DFT results

Q: What does ωB97M-V//ωB97X-D3(BJ) give for gaseous GaMe(OSiH3) (name: methyl(siloxo)gallium)?
A: The weight of Ga-centered 4s orbitals in the relaxed anion's excess-electron orbital is 32 %, the weight of Ga-centered 4p orbitals in the relaxed anion's excess-electron orbital is 27 %, the weight of C-centered 2p orbitals in the relaxed anion's excess-electron orbital is 19 %, the weight of O-centered 2p orbitals in the relaxed anion's excess-electron orbital is 6 %, the residual weight of the relaxed anion's extra-electron orbital after projecting out the occupied free-atom shells is 6 % and the RMS radius of the excess-electron orbital in the relaxed anion is 2.1 Å.